With GGA-PBEsol, we obtain for Ag<sub>3</sub>Cu<sub>3</sub>Sn<sub>2</sub> (space group Pm) (-1.6% uniaxial deformation along [001]) a maximum distance from Sn to its first-shell neighbors of 3.016 angstrom and a mean strain normal to the load axis of 0.596 %.